| compound | system | theory | remark | energy relative to 0.937 rock-salt CaO + 0.063 rock-salt BaO [meV per formula unit] |
|---|---|---|---|---|
| Ba-doped rock-salt CaO (1 Ba replacing Ca in 16 formula units) | cell relaxed at zero pressure | GGA-PBEsol | not checked against measurements | 66.2 |